Computed values

When A15 AuTi₃ is calculated with r2SCAN meta-GGA, the formation enthalpy is -0.39 eV per atom.

When the rhombohedral Ni₂PdSi₄ (10-14) surface [R-3m] (non-spin-polarized) is calculated with r2SCAN meta-GGA, the specific surface energy is 1.50 J m-2.

We ran r2SCAN+rVV10 on the triclinic Cu₂Se₂SiTe₂Zn (111) surface [P1] (remark: from the mean of two faces 0.5 eV apart; a learned potential puts a cut that couldn't be used 0.12 J/m² lower) and found that its VBM depth below vacuum (semi-local functional) is 5.49 eV and its electron affinity χ from a semilocal functional is 4.27 eV.

We ran RPBE on the (102) surface of MnCoAl2 [P4/mmm] and found that its E_ads(O) from RPBE is -1.117 eV.